DFT results

Formula; Case; Theory; Remark; Result
unsupported 8-cation-layer HfO₂ (112) slab cleaved from the tetragonal P42/nmc phase; indexed in a 3.6 × 3.6 × 5.2 Å basis, double-sided HCl adsorption, 3 per side per 36 Å² cell; r2SCAN+rVV10; "not checked against measurements; it may have no barrier to the lower form; sensitive to the arrangement of H; only metastable"; "mean bond length of Cl bound to 1 cation (at the face with the higher vacuum level) 2.60 Å; mean Bader charge of Cl bound to 1 cation (at the face with the higher vacuum level) -0.67 e; mean bond length of Cl bound to 3 cations (at the face with the higher vacuum level) 2.70 Å; mean Bader charge of Cl bound to 3 cations (at the face with the higher vacuum level) -0.68 e; mean bond length of O bound to 3 cations (at the face with the higher vacuum level) 2.06 Å; mean Bader charge of O bound to 3 cations (at the face with the higher vacuum level) -1.28 e"
amorphous In-Ga-Zn oxide (In:Ga:Zn = 5:1:6); "In atom (bonded to 6 O; 3.98 Å from the defect) at an O vacancy (charge 0; the missing O was bonded to 4 Zn; nearest metals Zn at 1.6 Å, Zn at 1.6 Å, Zn at 1.7 Å, Zn at 2.1 Å and Ga at 3.5 Å)"; DFT (r2SCAN); "not checked against measurements; a learned potential made the glass; with the core hole its sign may differ"; "initial-state In 1s binding-energy shift (relative to its element's mean in the defect-free film) -0.47 eV; initial-state In 1s binding-energy shift (relative to the same atom without the defect) 0.10 eV"